Simulation summary

r2SCAN+rVV10 shifted to the HSE06 gap run on C₁₆H₁₉CrS₂ [P1̄, triclinic] finished: photon energy hν at the 1 per micron onset of direct absorption = 3.26 eV, calculated absorption edge offset above Eg = 0.07 eV, photon energy hν at the 10 per micron onset of direct absorption = 3.74 eV, linear absorption coefficient (direct transitions, 589 nm) = 0.00 per μm, maximum theoretical PV efficiency for a 0.5-micrometer-thick absorber (direct absorption only) = 2.2 %
r2SCAN shifted to the HSE06 gap run on LaB₂O₄F [Pbca, orthorhombic] finished: photon energy hν at the 1 per micron onset of direct absorption = 7.71 eV, calculated absorption edge offset above Eg = 0.06 eV, photon energy hν at the 10 per micron onset of direct absorption = 7.85 eV, linear absorption coefficient (direct transitions, 589 nm) = 0.00 per μm, maximum theoretical PV efficiency for a 0.5-micrometer-thick absorber (direct absorption only) = 0.0 %